dissociation of adsorbed CH3Br into adsorbed CH3 and Br on the Hf/N-terminated HfN(100) surface by harmonic transition-state theory on RPBE//rev-vdW-DF2 (remark: no saddle, as the path falls straight to the products; a reactant or product has no intact minimum) → log10 of the backward rate constant in s⁻¹ (300 °C, per site at unit coverages) -12.0